VMnAs (P4/nmm) by r²SCAN => intensity reflection coefficient at 450 nm 47 %, intensity reflection coefficient at 550 nm 48 %, intensity reflection coefficient at 633 nm 51 %, intensity reflection coefficient at 650 nm 52 %
hexagonal Gd3OsAl3Ge2 (P-62m, No. 189) by r²SCAN => intensity reflection coefficient at 450 nm 50 %, intensity reflection coefficient at 550 nm 45 %, intensity reflection coefficient at 633 nm 48 %, intensity reflection coefficient at 650 nm 48 %